Computed values

tetragonal Au4 In1 Sr2 Zn3 (P4̄m2) was studied in r2SCAN, where its width of hyperbolic range equals 0.00 eV and its mean interband ε2 from 800 to 2500 nm equals 45.
orthorhombic Pd2 Rh1 Y5 (Pbam) was studied in r2SCAN, where its width of hyperbolic range equals 0.00 eV and its mean interband ε2 from 800 to 2500 nm equals 38.
Y3Zn8In (R3m) was studied in r2SCAN, where its width of hyperbolic range equals 0.00 eV and its mean interband ε2 from 800 to 2500 nm equals 59.
Within r2SCAN, orthorhombic Al2 Pd1 Y1 (Cmcm) is found to have a width of hyperbolic range of 0.00 eV and a mean interband ε2 from 800 to 2500 nm of 27.